First-principles data

Fr2Li3IBr4 (space group Cm); DFT-HSE06 (remark: doubtful: it includes the strain energy of another functional's geometry); energy of mixing from Fr2Li3I5 and Fr2Li3Br5 in the C2/m structure: 3.343 meV/atom